## AsIr<sub>2</sub>SbSe<sub>2</sub> (space group P2<sub>1</sub>, #4)
GGA-PBEsol results
compression modulus: 160 GPa

## AsBi<sub>2</sub>PRb<sub>4</sub>Sr<sub>4</sub> (space group I4mm, #107)
HSEsol results
remark: doubtful
hole effective mass m<sub>h</sub>* harmonically averaged over directions: 0.823 mₑ